[DFT-r2SCAN] Ti3MoSi2C6 (C2): shortest distance from Mo to its first shell of neighbours = 1.989 Å, longest distance from Mo to its first shell of neighbours = 2.006 Å
[PBE+D3(BJ)] ordered W0.5Mo0.5Te2 (P21/m): shortest distance from Mo to its first shell of neighbours = 2.700 Å, longest distance from Mo to its first shell of neighbours = 2.873 Å
[rev-vdW-DF2] ZrMoS4 (P2/m): shortest distance from Mo to its first shell of neighbours = 2.451 Å, longest distance from Mo to its first shell of neighbours = 2.452 Å
[PBE+D3(BJ)] ordered W0.5Mo0.5S2 (Pm): shortest distance from Mo to its first shell of neighbours = 2.401 Å, longest distance from Mo to its first shell of neighbours = 2.407 Å
[DFT-r2SCAN] TaVMoO8 (Cm): shortest distance from Mo to its first shell of neighbours = 1.714 Å, longest distance from Mo to its first shell of neighbours = 2.230 Å
[DFT-PBE] HfTa2Mo2C5 (C2/m): shortest distance from Mo to its first shell of neighbours = 2.152 Å, longest distance from Mo to its first shell of neighbours = 2.344 Å
[PBE+D3(BJ)] WMo3Te8 (Pm): shortest distance from Mo to its first shell of neighbours = 2.701 Å, longest distance from Mo to its first shell of neighbours = 2.877 Å
[DFT-PBE] Ti3MoSi4 (Pm): shortest distance from Mo to its first shell of neighbours = 2.541 Å, longest distance from Mo to its first shell of neighbours = 2.709 Å
[DFT-PBE] W2MoSi6 (C2/m): shortest distance from Mo to its first shell of neighbours = 2.621 Å, longest distance from Mo to its first shell of neighbours = 2.635 Å
[DFT-PBEsol] ordered W0.6Mo0.4 (C2/m): shortest distance from Mo to its first shell of neighbours = 2.722 Å, longest distance from Mo to its first shell of neighbours = 2.725 Å
[DFT-PBEsol] W2Mo5 (C2/m): shortest distance from Mo to its first shell of neighbours = 2.715 Å, longest distance from Mo to its first shell of neighbours = 2.724 Å
[rev-vdW-DF2] Zr2TiMoS8 (P2/m): shortest distance from Mo to its first shell of neighbours = 2.461 Å, longest distance from Mo to its first shell of neighbours = 2.461 Å